Computed values

Q: What does Stillinger-Weber (force field) give for the mercury zinc sulfide HgZn3S4 [P3m1, No. 156] (+2% biaxial strain in the (0001) plane, other dimensions held)?
A: The E_strain is 10.05 meV per atom and the mean in-plane stress σ∥ (positive = tensile) is 3.766 GPa.

Task: estimate the MACE-MPA-0 (machine-learned potential) result for intermetallic Mn3Co4Al [Cmmm, No. 65] (+2.25% biaxial strain in the (001) plane, other dimensions held).
Answer: E_strain 14.06 meV per atom and mean in-plane stress σ∥ (positive = tensile) 8.082 GPa

Task: estimate the PET-OMat-S (machine-learned potential) result for intermetallic Ti2Fe [I4/mmm, No. 139] (+1% biaxial strain in the (110) plane).
Answer: E_strain 1.664 meV per atom and mean in-plane stress σ∥ (positive = tensile) 1.828 GPa

Q: What does GGA-PBEsol give for Ti3InN [Pm-3m] (+2% biaxial strain in the (001) plane)?
A: The E_strain is 3.903 meV per atom and the mean in-plane stress σ∥ (positive = tensile) is 3.224 GPa.

Task: estimate the MACE-MPA-0 (machine-learned potential) result for the gallium aluminum nitride GaAlN2 [Cm, No. 8] (+1.5% biaxial strain in the (100) plane).
Answer: E_strain 6.259 meV per atom and mean in-plane stress σ∥ (positive = tensile) 5.865 GPa

Task: estimate the r²SCAN result for In2Ga2BAs5 [Cm] (+2% uniaxial strain along [100], other dimensions held).
Answer: E_strain 4.033 meV per atom and uniaxial stress σ (positive in tension) 2.835 GPa

Task: estimate the PET-OMAD-S (machine-learned potential) result for the barium arsenide BaAs3 [C2/m, No. 12] (-2% uniaxial strain along [001]).
Answer: E_strain 1.705 meV per atom and uniaxial stress σ (positive in tension) -1.020 GPa

Q: What does r²SCAN give for Hg3Zn3Se4Te2 [Cm] (+1.6% biaxial strain in the (100) plane)?
A: The E_strain is 2.987 meV per atom and the mean in-plane stress σ∥ (positive = tensile) is 1.087 GPa.

Q: What does PET-MAD-S 1.6 (machine-learned potential) give for Ca2Ta2O7 [Fd-3m] (+1.6% uniaxial strain along [111], other dimensions held)?
A: The E_strain is 2.928 meV per atom and the uniaxial stress σ (positive in tension) is 4.560 GPa.

Task: estimate the PET-OMat-S (machine-learned potential) result for B20 CoGe (-2.4% biaxial strain in the (001) plane).
Answer: E_strain 10.70 meV per atom and mean in-plane stress σ∥ (positive = tensile) -5.932 GPa

Task: estimate the PET-OMat-S (machine-learned potential) result for AgIn3As2Te2 [P-4m2, No. 115] (+0.75% shear strain between [001] and [100]).
Answer: E_strain 0.136 meV per atom and shear component of the stress tensor 0.181 GPa

Q: What does PET-OMat-S (machine-learned potential) give for the cesium neptunium silver sulfide CsNpAgS3 [Cmcm, No. 63] (+3.6% biaxial strain in the (001) plane, other dimensions held)?
A: The E_strain is 14.13 meV per atom and the mean in-plane stress σ∥ (positive = tensile) is 2.069 GPa.

Q: What does GGA-PBEsol give for pyrite PtN2 (+1.6% biaxial strain in the (001) plane, other dimensions held)?
A: The E_strain is 11.64 meV per atom and the mean in-plane stress σ∥ (positive = tensile) is 12.82 GPa.

Q: What does rev-vdW-DF2 give for the hafnium tin platinum selenide HfSnPt2Se8 [P2/m, No. 10] (-0.75% biaxial strain in the (001) plane)?
A: The E_strain is 1.118 meV per atom and the mean in-plane stress σ∥ (positive = tensile) is -0.973 GPa.

Q: What does r²SCAN give for SiO2 [P6_322, No. 182] (-3% uniaxial strain along [1-100], other dimensions held)?
A: The E_strain is 3.052 meV per atom and the uniaxial stress σ (positive in tension) is -2.173 GPa.

Q: What does GGA-PBEsol give for SnSi2O6 [C222, No. 21] (+2.4% biaxial strain in the (001) plane, other dimensions held)?
A: The E_strain is 10.37 meV per atom and the mean in-plane stress σ∥ (positive = tensile) is 4.494 GPa.